Simulation summary

LaAu3Ge (space group P1)
functional: GGA-PBEsol
density of states within about 0.4 eV of the Fermi level: 0.443 states/eV per atom

Mg2Y3In (space group P4/mmm, no. 123)
functional: r2SCAN+D3(BJ)-ATM
density of states within about 0.2 eV of the Fermi level: 0.880 states/eV per atom

FeCo2Al8 (space group Immm, no. 71)
functional: EAM (force field)
remark: not the ground state; doubtful: it relaxed to a cell whose proportions differ from the given one's by over 8%
lowest optical phonon at the zone centre (negative if imaginary): 83.03 cm⁻¹

CaNiO3 (space group I4/mcm, no. 140)
functional: HSEsol
largest spin moment on one atom: 0.751 μB

Sc3RhAl3Si2 (space group P-62m), (10-10) surface, 11.4 Å film
functional: HSE
remark: doubtful: it includes the strain energy of another functional's geometry
surface energy: 1.6 J/m²

Hf2ZrCr2N5 (space group R-3m, no. 166), neutral N self-interstitial, relative to the pure elements, supercell of 40 atoms
functional: r²SCAN
formation energy: 1.4 eV

Ni3Sn-type Ti3In, As atom occupying an In lattice site, dopant: As, 25%
functional: MN15-L
density of states within about 0.4 eV of the Fermi level: 0.978 states/eV per atom

MgCuAs(11-20) slab (space group P6_3mc, no. 186), d_slab = 6.1 Å
functional: mTASK
electron affinity: 3.3 eV